Computed values

| Formula | Space group | Case | Functional | Remark | Result |
|---|---|---|---|---|---|
| dissociation of SiFClBrI into SiFClBr and I in the gas phase | - | - | B2GP-PLYP-D3(BJ)//ωB97X-D3(BJ) | not checked against measurements | bond strength (BDE, 0 K) 3.13 eV |
| N occupying the oxygen site in a-InGaZnO4 cooled from the melt at 3 K/ps | - | charge 0, with N bonded to In at 2.10 Å, In at 2.13 Å, In at 2.14 Å | r2SCAN meta-GGA | a learned potential made the glass | net atomic charge of that N from Bader analysis -1.10 e |
| bare Ru(0001) | - | HfCl4 adsorbed on a full inhibitor layer of pyridine (bound by pyridine → pyridine*; 2.5 per nm²), 1.57 nm² cell | r2SCAN+rVV10 | not checked against measurements; the inhibitors move aside, over an unknown barrier | molecular ΔE_ads (negative for binding) -1.42 eV |
| reaction SiO(OH)(g) + e⁻ → SiO(g) + OH⁻(g) | - | - | PBE0-D3(BJ)//ωB97X-D3(BJ) | not checked against measurements | thermochemical threshold at 0 K 1.13 eV |
| reaction SiH4* + F* → SiH3* + HF* on Mo(110) precovered with 7.1 F per nm² | - | 1.12 nm² cell | optB88-vdW//rev-vdW-DF2 | the same calculation in rev-vdW-DF2 missed its lab check on clean surfaces' barriers; the layer rearranges into a higher form than its reference, and a lower one may exist; an adsorbed state may be short-lived; only an estimate, as no saddle converged | reverse activation barrier from the separately adsorbed products 0.50 eV |
| a-Ta2O5 with an OH site density of 4.7 sites/nm² | - | MoO2Cl2 adsorbed on a full inhibitor layer of aniline (bound by aniline + OH* → C6H6N* + H2O; 3.9 per nm²), less one molecule per cell,, 1.27 nm² cell | transition-state theory on optB88-vdW//r2SCAN+rVV10 | not checked against measurements; one patch of a glass that a learned potential made; the slab has a lower form; with estimated vibrations | molecular desorption activation energy from the local Arrhenius slope at 400 °C 0.68 eV; log10(k_des/s⁻¹) for molecular desorption at 250 °C 11.1; log10(k_des/s⁻¹) for molecular desorption at 400 °C 12.6 |
| low-cristobalite SiO2(101) with 4.9 single silanol groups per square nanometre | - | reaction O-MoCl4* + iPrOH → O-MoCl3(OiPr)* + HCl (co-reactant's ligand exchange; following O-H* + MoCl5 → O-MoCl4* + HCl; the grafted Mo is bonded to one O of the surface), 1.63 nm² cell | transition-state theory on HSE06-D3(BJ)//r2SCAN+rVV10 with a CCSD(T) cluster correction | r2SCAN+rVV10 missed its lab check on barriers; the products lie above the transition state | log10 of the rate constant in s⁻¹ from the adsorbed state at 100 °C 1.8; log10 of the rate constant in s⁻¹ from the adsorbed state at 200 °C 4.0; log10 of the rate constant in s⁻¹ from the adsorbed state at 300 °C 5.5; log10 of the rate constant in s⁻¹ from the adsorbed state at 400 °C 6.5 |
| gas-phase dissociative ionization e⁻ + Sb(NMe2)3 → Sb(NMe2)2 + NMe2⁺ + 2 e⁻ | - | - | ωB97M-V//ωB97X-D3(BJ) | not checked against measurements; a ground state's spin is unsure; the ion is taken intact, though it has a lower isomer | thermochemical threshold at 0 K 11.15 eV |
| dissociation of adsorbed CH3N into CH3* and N* on Si-terminated TaSi2(10-12) | - | - | r2SCAN+rVV10//rev-vdW-DF2 | not checked against measurements; the surface itself rearranges | reaction energy E_rxn, non-interacting separate adsorbates -0.41 eV |
| Rh | Fm-3m | Zr migration by the vacancy mechanism, path: the lowest for long-range travel, on Rh's site, paired with a vacancy of Rh | DFT (PBEsol) | this method missed its lab check | pressure derivative of the migration barrier, dE_m/dP 2.9 Å3; lowest slope of migration energy vs. tensile biaxial strain in the (111) plane among hop orientations -106 meV/%; maximum ∂E_m/∂ε_biax over orientations, (111) plane, tensile strain positive -51 meV/%; smallest signed change in migration barrier per unit tensile strain over all orientations, uniaxial stress along [100] -148 meV/%; (∂E_m/∂ε)_max over orientations, uniaxial stress along [100], tension positive 69 meV/% |
| bare GaAs(110) surface | - | etch step (*AsF)(*F)GaF2 → the surface without it + GaF3(g) (GaF3 leaving; once the site has reacted with 3 F2), 1.35 nm² cell | r2SCAN+rVV10 | the saddle covers only part of the step | ZPE correction to E_a -0.01 eV |
| the gas-phase silylation GaF3 + SiH2Cl2 → Ga(SiHCl2)F2 + HF | - | - | CCSD(T)//ωB97X-D3(BJ) | not checked against measurements; its basis overbinds saddles with such heavy atoms, so the barrier is probably too low | enthalpy of activation at 298 K (singlet pathway, from separated reactants) 141.3 kJ/mol |
| amorphous In-Ga-Zn oxide (In:Ga:Zn = 4:1:1) | - | hydroxyl's H at interstitial H (charge +1) | r2SCAN meta-GGA | such values missed their lab check, which had only other elements; a learned potential made the glass; some sites aren't minima in HSE06; some sites include a lasting rearrangement of the glass | avg. absolute ²H QCC (C_Q, 16 sites) 0.221 MHz; lowest absolute value of C_Q(²H) across 16 sites 0.138 MHz; highest absolute value of C_Q(²H) across 16 sites 0.283 MHz; 1σ dispersion in the magnitude of C_Q (e²qQ/h) for ²H over 16 sites 0.043 MHz; size of the quadrupole coupling C_Q of ²H (mean over the 3 sites where its O is bonded to 2 In) 0.218 MHz; unsigned quadrupolar coupling C_Q of the ²H nucleus, average of the 5 sites where its oxygen atom has bonds to 2 In and 1 Zn 0.213 MHz |
| bare monoclinic WO3(001) | - | ordered monolayer of the thiol C10H5F17S (R-SH → RS* + H*, R = 1H,1H,2H,2H-perfluorodecyl, H* on a surface anion), 3.69 molecules per nm², 2 per cell | rev-vdW-DF2 | this kind of calculation missed its lab check; such changes were mostly too negative; protons moved, so the layer isn't quite the equation's product | work function shift ΔΦ on coating (vacuum-level step, excluding band bending) -0.46 eV |
| SiCl3CH3* → CH3* + SiCl3* on Cu(111) | - | - | harmonic transition-state theory on r2SCAN+rVV10//rev-vdW-DF2 | the same calculation in rev-vdW-DF2 missed its lab check on barriers; a lower path, on which other bonds change too, may exist; only an estimate, as no saddle converged; further bonds break past the saddle | decadic logarithm of the forward rate coefficient in s⁻¹ at 200 °C 1.4; decadic logarithm of the forward rate coefficient in s⁻¹ at 300 °C 3.6; decadic logarithm of the forward rate coefficient in s⁻¹ at 400 °C 5.1; log₁₀(k_−1/s⁻¹), reverse step, per site with θ = 1 for each reacting adsorbate, T = 300 °C 4.9; log10 of the reaction probability per gas-surface collision at 300 °C -8.1 |
| gas-phase dissociative ionization e⁻ + HNEtMe → CH3NHCHCH3⁺ + H + 2 e⁻ | - | parent molecule: ethylmethylamine | r2SCAN-D4//ωB97X-D3(BJ) | - | thermochemical threshold at 0 K 9.05 eV |
| the aqueous cleavage of the Si-O bond of Si(CH3)3-OSiH3 (a cluster model of a low-k organosilicate) by HF2⁻ with NH4⁺ | - | 3 further explicit waters, etchant at 1 mol/L, its parts already together, direct path with no adduct | ωB97M-V/SMD//B3LYP-D4 | this method missed its lab check | largest free energy barrier at 25 °C measured from the reactants or any preceding minimum 73.5 kJ/mol; log10 of the Eyring rate constant per bond (s⁻¹) at 25 °C and 1 M preassociated etchant -0.1 |
| TaN | P-6m2 | vacancy-assisted cobalt migration, on N's site, paired with a vacancy of N | RPBE on r2SCAN geometries | not checked against measurements; a lower path may be missing; activation energies built on it missed their lab check | migration barrier within the (001) plane 3.40 eV; highest saddle-point energy for solute jumps, relative to the most stable solute–vacancy pair 3.35 eV |
| the gas-phase dissociative ionization e⁻ + Ir(iPr-amd)(CO) → Ir(CO) + iPr-amd⁺ (rearranged) + 2 e⁻ | - | iPr-amd: N,N'-diisopropylacetamidinato | PBE0-D3(BJ)//ωB97X-D3(BJ) | not checked against measurements | thermochemical threshold at 0 K 9.23 eV |
| gaseous Mo(NtBu)Br⁺ | - | triplet, cation of: bromo(tert-butylimido)molybdenum | ωB97M-V//ωB97X-D3(BJ) | the singlet is spin-contaminated, so the true gap is probably about twice this | triplet-to-singlet electronic energy change 0.36 eV |
| (111) surface of silicon with one H atop every top-layer Si atom | - | etch step (*Si)GeH2Cl + HF(g) + H2O(g) → *SiH + GeH2ClF(g) + H2O(g) (HF breaking the last Ge-Si back bond, with H2O as the proton's relay), 1.15 nm² cell | HSE06-D3(BJ)//r2SCAN+rVV10 | r2SCAN+rVV10 missed its lab check on barriers | activation energy from the adsorbed state 1.89 eV; E_TS relative to the separated reactants 1.14 eV; E_a,rev (from the adsorbed products) 1.50 eV |
| GaCl/hydroxylated α-Al2O3(0001), bridging OH density 15.3 nm⁻² | - | coverage 0.73 per nm², intact | rev-vdW-DF2//r2SCAN+rVV10 | not checked against measurements; partly dissociated, with a bond stretched by over 18% | adsorption energy E_ads (negative = exothermic) -1.03 eV |
| bare TiN(100) surface | - | RuO4 adsorbed on a full inhibitor layer of CF3COOH (bound by CF3COOH → C2O2F3* + ½ H2; 5.6 per nm²), 1.78 nm² cell, gas at 10 Pa | transition-state theory on optB88-vdW//r2SCAN+rVV10 | not checked against measurements; its electronic state is in doubt; with estimated vibrations | log10 of the equilibrium fractional coverage by the intact molecule at 250 °C, ignoring reactions -9.3 |
| Ni(CH2CHCH2) adsorbed on Ni/Si-terminated NiSi(111) | - | - | rev-vdW-DF2 | - | d_min(Ni–Si), adsorbate Ni to surface Si 2.18 Å; minimum Ni-Ni bond length between adsorbate and surface 2.76 Å; d_min(C–Si), adsorbate C to surface Si 1.95 Å; maximum Ni-C bond length within the adsorbate 2.30 Å; maximum C-H bond length within the adsorbate 1.10 Å; maximum C-C bond length within the adsorbate 1.50 Å |
| Al(CH3CH(CH3)O)Cl2 adsorbed on Al-terminated Al3Ti(110) | - | - | rev-vdW-DF2 | this method missed its lab check on binding energies | ΔG_ads (harmonic approximation, 200 °C, 10 Pa) -1.25 eV; ΔG_ads (harmonic approximation, 300 °C, 10 Pa) -0.96 eV; ΔG_ads (harmonic approximation, 400 °C, 10 Pa) -0.68 eV |
| interstitial O in a stack of amorphous Ta2O5 between TiN(001) electrodes with 5.2 more O per nm² | - | 1.8 Å from the electrode's outer plane at interface 1, 8.6×10¹³ per cm² | HSE06 hybrid DFT | one site in one model | number of electrons the electrode gains from the defect, from Bader analysis -1.16; Bader effective charge of the O atom (negative = electrons gained) -1.14 e |
| orthorhombic Hf0.5Zr0.5O2 between TiN(111) electrodes with 5.6 more O per nm² | - | O atom (bonded to 3 Ti at 2.05 to 2.36 Å and 1 Hf at 2.08 Å; 2.1 Å from the defect's centre; 1.3 Å outside the electrode's outer plane that the polarization points towards) at interstitial H (2.5 Å into the orthorhombic Hf0.5Zr0.5O2 from the electrode's outer plane that the polarization points towards) in a stack | r2SCAN meta-GGA | one small model of the interface; the oxide has a head-to-head domain wall | Bader partial charge q of oxygen (ground state) -1.39 e |
| Ir on free-standing 1L h-BN with a V_B under +4% biaxial strain (tensile) | - | - | RPBE on r2SCAN+rVV10 geometries | the same calculation in r2SCAN+rVV10 missed its lab check | E_sheet + E_free atom − E_sheet+atom at the most stable site 8.61 eV; relative energy of the permeation transition state (reference: isolated atom) -7.31 eV; energy change from an adatom on the pristine sheet to the most stable site -7.84 eV; energy relative to an adatom on the pristine sheet at the transition state for passing through -6.54 eV |
| amorphous InZnO_x (In/Zn = 5/1) | - | H atom (neighbours Zn at 1.68 Å (which has 3 O), In at 1.99 Å (5 O); nearest O at 2.73 and 2.78 Å) at an O vacancy holding one H (charge +1; as H on metal; the missing O was bonded to 4 In and 1 Zn; nearest metals Zn at 1.9 Å, In at 2.4 Å, In at 2.6 Å, In at 2.8 Å and In at 2.8 Å) | HSE06 on r2SCAN geometries | such values missed their lab check, which had only other elements; a learned potential made the glass | C_Q (e²qQ/h) of ²H 0.048 MHz; EFG asymmetry parameter η 0.56 |
| AlN(10-10) surface with each top-layer Al capped by one NH2 and each top-layer N by one H | - | band of the symmetric N-H stretch of weakly hydrogen-bonded NH2 bonded to Al and Hf (one mode per cell) at the reacting site after the step N-H* + Hf(NMe2)4 → N-Hf(NMe2)3* + HNMe2, 0.9 nm² cell | DFT (PBEsol) | not checked against measurements; the product may have lower forms | IR intensity per cell with the field normal to the surface 0.2 km/mol |
| OH-terminated monoclinic HfO2(001) (7.6 bridging OH nm⁻²) | - | band of the umbrella of CH3 bonded to Si (3 modes per cell) at the reacting site after the step O-H* + SiMe3(NMe2) → O-SiMe3* + HNMe2, 1.1 nm² cell | rev-vdW-DF2 | not checked against measurements; the product may have lower forms | IR intensity per cell with the field normal to the surface 17 km/mol |
| C | Fd-3m | Cl on C's site, charge -1, spin 1, about C2v symmetry, nucleus: C with 3 C at 1.48 to 1.49 Å and 1 Cl at 2.08 Å, with the most spin, mean of 2 alike | HSE06 hybrid DFT | - | A(¹³C) principal value (smallest in magnitude) 57.2 MHz; ¹³C hyperfine principal value A_2 (intermediate in magnitude) 57.7 MHz; largest-magnitude principal value of the ¹³C hyperfine tensor 156 MHz; core-polarization correction to the ¹³C Fermi-contact hyperfine coupling -39.1 MHz |